{"compound": "lutetium zirconium nitride Lu2ZrN2", "space_group": "Immm", "method": "DFT (r2SCAN)", "cell volume per atom [Å³ per atom]": 16}
{"compound": "monoclinic double perovskite Sr2ScNbO6", "method": "DFT (r2SCAN)", "cell volume per atom [Å³ per atom]": 13}